First-principles data

Compound & Theory & Remark & Zero-point energy difference (products minus reactants) [kJ mol⁻¹] \\
\hline
gas-phase oxidative addition of NH₃ to Pt(CH₃)₂(CO)₂ to form PtH(CH₃)₂(NH₂)(CO)₂ & ωB97X-D3(BJ) & the path may end in a higher isomer of the product & 3.6 \\